Simulation summary

We ran r2SCAN+D3(BJ) on C$_{2}$H$_{6}$Br$_{5}$SeTa in Cmc2$_{1}$ (pressure: 1 GPa) and found that its longest center-to-vertex distance in the C coordination polyhedron is 1.087 angstrom and its relative volume change is -7.212 %.
When SnCoFeCuGe in Pmma (parallel spins) is calculated with r2SCAN (remark: doubtful), the V/N is 14 Å³/atom.